DFT results

When BaSrCuO3 (C2/m) is calculated with r²SCAN, the n-type DOS effective mass is 8.6 m_e, the conduction band effective density of states Nc at 300 K is 6.4e+20 per cm³, the splitting between the lowest CB and the next like-spin CB is 0.00 eV, the hole effective mass mh* is 0.77 m_e, the mdh* is 5.9 m_e and the effective density of states at the valence band edge at 300 K is 3.6e+20 per cm³. When TlOsTaO6 (Cm) is calculated with r²SCAN, the n-type DOS effective mass is 4.3 m_e, the conduction band effective density of states Nc at 300 K is 2.2e+20 per cm³, the splitting between the lowest CB and the next like-spin CB is 0.05 eV, the energy separation to the opposite-spin conduction band minimum is 0.09 eV, the hole effective mass mh* is 4.8 m_e and the mdh* is 3.8 m_e. When monoclinic rubidium calcium uranium sulfide Rb3Ca2US6 (C2/m) is calculated with r2SCAN+rVV10, the n-type DOS effective mass is 7.8 m_e, the conduction band effective density of states Nc at 300 K is 5.4e+20 per cm³, the splitting between the lowest CB and the next like-spin CB is 0.00 eV, the energy separation to the opposite-spin conduction band minimum is 0.40 eV, the mdh* is 23 m_e and the effective density of states at the valence band edge at 300 K is 2.8e+21 per cm³. When orthorhombic gadolinium gold oxide Gd4Au2O9 (Pbcn) is calculated with r²SCAN, the n-type DOS effective mass is 1.6 m_e, the conduction band effective density of states Nc at 300 K is 5e+19 per cm³, the splitting between the lowest CB and the next like-spin CB is 0.10 eV, the hole effective mass mh* is 5.8 m_e, the mdh* is 7.1 m_e and the effective density of states at the valence band edge at 300 K is 4.8e+20 per cm³. When monoclinic actinium aluminum chromium oxide AcAl2CrO6 (C2/c) is calculated with r2SCAN+U, the n-type DOS effective mass is 2.9 m_e, the conduction band effective density of states Nc at 300 K is 1.3e+20 per cm³, the splitting between the lowest CB and the next like-spin CB is 0.00 eV, the energy separation to the opposite-spin conduction band minimum is 0.94 eV, the hole effective mass mh* is 8.0 m_e and the mdh* is 8.7 m_e. We ran r²SCAN on monoclinic sodium cerium yttrium sulfide Na3CeY2S6 (C2/m) and found that its n-type DOS effective mass is 1.1 m_e, its conduction band effective density of states Nc at 300 K is 3.1e+19 per cm³, its splitting between the lowest CB and the next like-spin CB is 0.12 eV, its energy separation to the opposite-spin conduction band minimum is 0.07 eV, its mdh* is 22 m_e and its effective density of states at the valence band edge at 300 K is 2.6e+21 per cm³. We ran r2SCAN+rVV10 on monoclinic C14H20N2O3 (C2) and found that its n-type DOS effective mass is 9.0 m_e, its conduction band effective density of states Nc at 300 K is 6.8e+20 per cm³, its energy difference between the first and second conduction bands is 0.02 eV, its hole effective mass mh* is 7.3 m_e, its mdh* is 6.2 m_e and its effective density of states at the valence band edge at 300 K is 3.8e+20 per cm³. When CdIn2Se4 (I-42m) is calculated with r2SCAN+rVV10, the n-type DOS effective mass is 0.14 m_e, the conduction band effective density of states Nc at 300 K is 1.4e+18 per cm³, the energy difference between the first and second conduction bands is 1.65 eV, the hole effective mass mh* is 0.76 m_e, the mdh* is 2.0 m_e and the effective density of states at the valence band edge at 300 K is 6.9e+19 per cm³.